Simulation summary

r²SCAN run on monoclinic FeNi2Al3As2 (space group #7) finished: formation energy = -0.17 eV per atom
r2SCAN+rVV10 run on tetragonal SmBiMoO5 (space group #83) finished: formation energy = -2.34 eV per atom
r2SCAN+rVV10 run on cubic MgTe (space group #217) finished: formation energy = -0.87 eV per atom [experiment: MgTe (wurtzite, P63mc): formation enthalpy = -209.3 kJ/mol (298 K)]
r2SCAN+rVV10 run on NiCoMnMo4B7N7Se2S6Cl6 (space group P3) finished: formation energy = -1.18 eV per atom